DFT results

Within HISS, GaBiTe2 (R-3m) is found to have a calculated band gap of 0.49 eV. Within WC, Ba$_{2}$SrAu$_{6}$ (P6/mmm, hexagonal) is found to have a density of states within about 0.2 eV of the Fermi level of 0.325 states/eV per atom. TaIr$_{3}$ (R$\bar{3}$m, rhombohedral) was studied in v2-sregTM, where its density of states within about 0.4 eV of the Fermi level equals 0.400 states/eV per atom. Within DFT (PBEsol), neutral $\mathrm{V_{Ga}}$ (site 7 of 7) in Ga$_{7}$P$_{3}$Sb$_{4}$ (Cm, monoclinic) (42-atom host supercell, chemical potentials taken from the elemental phases) is found to have a formation energy of 1.13 eV. Within DFT (PBEsol), K$_{2}$AgCoH$_{6}$ (11$\bar{2}$0) (P$\bar{3}$m1, trigonal) (8.4 Å thick) is found to have a surface energy of 0.35 J/m². Within HSE03, a (100) slab of TbNi2Ge2 (I4/mmm, tetragonal) (4.0 Å film) is found to have a density of states within about 0.2 eV of the Fermi level of 0.516 states/eV per atom, a spin polarisation near the Fermi level of -6.47 % and a largest spin moment on one atom of 6.033 μB. Neutral $\mathrm{V_{Si}}$ in MgZnSiO$_{4}$ (C2/m, monoclinic) (28 atoms per supercell) was studied in r2SCAN meta-GGA, where its net spin moment of the cell equals 4 μB and its largest spin moment on one atom equals 0.833 μB. Neutral $\mathrm{V_{Nb}}$ (next to 3 C and 3 N) in ordered Ta$_{0.5}$Nb$_{1.5}$CN (P$\bar{6}$m2, hexagonal) (32-atom host supercell, chemical potentials taken from the elemental phases) was studied in r2SCAN meta-GGA, where its formation energy equals 3.48 eV. Neutral $\mathrm{V_{Ga}}$ (site 2 of 2) in In$_{5}$Ga$_{2}$As$_{7}$ (R3m, rhombohedral) (42 atoms per supercell) was studied in DFT (PBEsol) (remark: doubtful: it relaxed to a cell whose proportions differ from the given one's by over 8%), where its net spin moment of the cell equals 1.232 μB and its largest spin moment on one atom equals 0.153 μB. Within HISS+SOC, Sr$_{2}$PtIn$_{6}$ (10$\bar{1}$0) (P$\bar{3}$m1, trigonal) (11.2 Å thick) is found to have a work function of 3.13 eV. A two-dimensional (2D) nanosheet of ordered Hf$_{0.5}$Ti$_{0.5}$S$_{0.5}$Se$_{1.5}$ (Pm, monoclinic) (1 ML) was studied in r2SCAN+D3(BJ), where its formation energy equals -1.39 eV per atom. Within PET-OMat-S+D3(BJ) (machine-learned potential), $\mathrm{Zn_{Al}}$ in SrAl$_{2}$S$_{4}$ (Cccm, orthorhombic) (substitution level 1/12) is found to have a substitution energy of 1.77 eV. Within DFT (PBEsol), neutral $\mathrm{V_{Cd}}$ (site 3 of 3) in Cd$_{3}$Zn$_{4}$S$_{4}$Se$_{3}$ (R3m, rhombohedral) (42-atom host supercell, chemical potentials taken from the elemental phases) is found to have a formation energy of 3.42 eV. Ca$_{2}$YCu$_{2}$ (P4/mbm, tetragonal) was studied in r2SCAN meta-GGA, where its density of states within about 0.4 eV of the Fermi level equals 0.686 states/eV per atom. Li$_{17}$CoO$_{18}$ (Cm, monoclinic) (short dopant–dopant distance) was studied in HSE06 hybrid DFT (remark: doubtful: two programs disagree under PBEsol), where its interaction energy of the pair (negative for attraction) equals -3.885 eV. Neutral $\mathrm{V_{Cd}}$ (site 4 of 5) in Cd$_{5}$HgS$_{4}$Se$_{2}$ (P3m1, trigonal) (36-atom host supercell, chemical potentials taken from the elemental phases) was studied in DFT (PBEsol), where its formation energy equals 3.91 eV. Within HSEsol, a (010)-oriented slab of Ag$_{2}$PdF$_{4}$ (film thickness ~9 Å, plane indexed on the ordered lattice) is found to have an ionization energy of 7.19 eV. A (001)-oriented slab of Pt$_{5}$Ni$_{4}$ (~8 Å thick ({210} of the parent cubic lattice)) was studied in DFT (PBEsol), where its work function equals 5.04 eV. Within MACE-MPA-0 (machine-learned potential), BaGeOsO6 (P312) is found to have a formation energy of -1.86 eV per atom. Within r2SCAN meta-GGA, neutral $\mathrm{V_{Ti}}$ (next to 8 Ir, 2 Nb and 2 Ti) in Ti$_{5}$NbIr$_{6}$ (Immm, orthorhombic) (24-atom host supercell, chemical potentials taken from the elemental phases) is found to have a formation energy of 3.26 eV. Within PET-MAD-S 1.6 (machine-learned potential), ordered Na$_{0.5}$Li$_{2.5}$TeF (I4/mmm, tetragonal) is found to have a transverse speed of sound in a polycrystal of 2.928 km/s and an elastic Debye temperature of 383.2 K. Mg$_{2}$HgSe$_{3}$ (010) (Cc, monoclinic) (12.7 Å thick) was studied in DFT (PBEsol), where its calculated smallest direct gap equals 1.613 eV. Within optPBE-vdW, $\mathrm{Ge_{Sn}}$ in Pb$_{4}$SnSeTe$_{4}$ (R$\bar{3}$m, rhombohedral) (substitution level 1/4) (remark: doubtful: it includes the strain energy of another functional's geometry) is found to have a substitution energy of 0.59 eV. Pt$_{2}$NiCuAl$_{6}$ (P3m1, trigonal) was studied in r2SCAN meta-GGA, where its density of states within about 0.2 eV of the Fermi level equals 0.191 states/eV per atom.